DFT results

| Compound | Symmetry | Theory | Remark | ΔE_f [eV atom⁻¹] |
|---|---|---|---|---|
| MgSnH6 | R-3 | RPA@r2SCAN | - | 0.19 |
| In2CuCrS4 | Amm2 | DFT-r2SCAN | - | -0.62 |
| HfV3Pb2C2 | P3m1 | MS1 | doubtful: it includes the strain energy of another functional's geometry | -0.30 |
| NaPbSb | P63mc | DFT-r2SCAN | - | -0.33 |
| SbSeCl | P63mc | RPA@r2SCAN | - | -0.53 |
| PdCuPSeS | Cmc21 | DFT-PBEsol | - | -0.35 |
| Mn6PtAl | Pm-3 | DFT-HSE06 | doubtful: it includes the strain energy of another functional's geometry | -0.03 |
| MgIn2O4 | Cmce | DFT-HSE06 | - | -1.84 |
| SrAuGa6 | P4/mmm | DFT-HSE06 | doubtful: it includes the strain energy of another functional's geometry | -0.37 |
| Na3Mn2BiO6 | C2 | DFT-HSE06 | - | -1.62 |
| ZrS | F-43m | DFT-PBEsol | - | -1.02 |
| CdAsP | C2 | RPA@r2SCAN | doubtful: it includes the strain energy of another functional's geometry | 0.14 |
| RbFeF6 | R-3 | MS1 | - | -2.15 |
| Hf3NbRu3Co | Amm2 | BEEF-vdW | doubtful: it includes the strain energy of another functional's geometry | -0.56 |
| NiAg6 | I4/mmm | DFT-PBEsol | doubtful: the cells may differ in a second way, such as a distortion that only some of them made, so their differences needn't come from the stated change | 0.08 |
| Ti2CoPtSi2 | R3m | DFT-HSE06 | - | -0.46 |
| Mo2TiTe6 | C2/m | optB88-vdW | doubtful: it includes the strain energy of another functional's geometry | -0.31 |
| Fe4MnPd3 | P4/mmm | DFT-PBEsol | - | 0.08 |
| RuSe4 | C2/m | rev-vdW-DF2 | - | -0.16 |
| ordered VTe0.75Se1.25 | Pm | DFT-PBEsol | - | -0.52 |
| FeNiPt6 | I4/mmm | DFT-r2SCAN | - | -0.20 |
| LaPt2Zn2 | I4/mmm | DFT-HSE06 | - | -0.93 |
| GaB4AsSb4 | R3m | DFT-r2SCAN | - | 0.19 |
| Nb3AsS6 | P21/m | rev-vdW-DF2 | - | -0.89 |